We ran MACE-MPA-0 (machine-learned potential) on Ba5P2OSe (P4/mmm) and found that its volume is 34.3 Å^3/atom. We ran r2SCAN+D3(BJ) on C18H16N4O2 (P-1) (at 6 GPa) (remark: doubtful) and found that its harmonic average of the effective mass of holes over crystal directions is 2.752 mₑ.